Compound; Symmetry; System; Method; Remark; E_vac − E_F [eV]
Hf2CN; P4/nmm; (110) surface, 11.4 Å film; AM05; -; 2.66
IrRh3; Pmmm; (110) surface, 10.9 Å film; r2SCAN+SOC; -; 5.25
MoRhP; Pnma; (010) surface, 3.9 Å film; HISS; -; 4.51
(11-20) BaPt surface; P63/mmc, hexagonal; d_slab = 7.5 Å; GGA-PBEsol; -; 2.66
(001) Ga3Sr2 surface; Cmcm, orthorhombic; d_slab = 8.6 Å; GGA-PBEsol; -; 3.15
(10-10) Al3PdSc3Si2 surface; P-62m, hexagonal; d_slab = 11.4 Å; GGA-PBEsol; -; 3.36
AlCuMg2; -; (0001) thin film, thickness: approx. 13 Å, indexing: ordered cell; HISS; doubtful; 2.78
GaNiTa; -; (110) thin film, t ≈ 12 Å, outermost Ga atoms replaced with Al; GGA-PBEsol; -; 4.43